DFT results

- silicon carbide (space group P6_3mc), Na_i at the 90° Si-core Shockley partial in the basal plane, 4H polytype, Burgers vector 1/3⟨1-100⟩, line along ⟨11-20⟩, glide plane (0001), core structure: glide set, with the single-period reconstruction, one defect per 12.3 Å of line: r2SCAN meta-GGA shortest interatomic distance from Na in the bulk crystal (charge state +1) 2.09 Å, Löwdin partial charge of Na in the bulk for the +1 charge state 0.82 e
- carbon (space group Fd-3m), Na_i at the 30° Shockley partial, Burgers vector 1/6⟨112⟩, line along ⟨110⟩, glide plane (111), core structure: glide set, with its core atoms paired along the line, one defect per 10.1 Å of line: r2SCAN meta-GGA shortest interatomic distance from Na in the bulk crystal (charge state +1) 1.73 Å, Löwdin partial charge of Na in the bulk for the +1 charge state 0.86 e